Computed values

When Mn2BaF6 (P-31m, no. 162) is calculated with DSH, the magnetization M is 1.11 μB/atom.